Simulation summary

## monoclinic NaSr₄GaAs₂Te₃ (P2₁/c), (203) slab
r2SCAN+rVV10 results
ionization potential (IP): 4.13 eV

## tetragonal Ti₂BN (I4₁/amd)
DFT (r2SCAN) results
bulk modulus B: 239 GPa

## alpha-vanadium(V) oxide (Pmmn)
G0W0@r2SCAN, before the exciton results
calculated Eg (G0W0, no excitonic correction): 3.38 eV

## TaPtAl (F-43m), (110) surface
DFT (r2SCAN) results
electron work function: 4.38 eV